Calculated properties

formula, symmetry, case, functional, elastic strain energy [meV atom⁻¹], shear stress σs [GPa]
HfZrTi2O8, No. 6, +4.5% shear strain between [001] and [010], MACE-MPA-0 (machine-learned potential), 5.129, 1.891